DFT results

GGA-PBEsol gives HgB₂SnO₆ in No. 148 an electron band mass of 0.41 m₀. HSE predicts that an iodine-for-sulfur substitution (site 2 of 2) in MgZnS₂ in No. 33 (1/16 substitution) (remark: doubtful: it includes the strain energy of another functional's geometry) has a substitutional energy of 3.24 eV. HSE predicts that CaCu₂O₄ in No. 53 has a formation energy from the elements of -1.22 eV atom⁻¹. HSE gives the (010) surface of SrMg5In2 in Immm (4.3 Å film) a work function of 3.14 eV.